{"compound": "adsorbate-free Rh (111) facet", "system": "surface Rh atom (bonded to 9 Rh, and to 2 C of the adsorbate; 0.2 Å above the adsorbate-free surface's top heavy atom; one of 2 alike) beside reacted dicobalt hexacarbonyl tert-butylacetylene (split into C10H10Co2O4 (on Rh) and 2 × CO (on Rh)), surface concentration Γ = 1.01 nm⁻²", "method": "r2SCAN+rVV10", "remark": "other products may be lower", "shortest Rh–Rh bond length [Å]": 2.66, "longest Rh–Rh bond length [Å]": 2.78, "d(Rh–C_ads) [Å]": 2.12}